Calculations on LaBiScAlO6 [P4/n] with MACE-MPA-0 (machine-learned potential) yield a formation enthalpy of -2.92 eV/atom.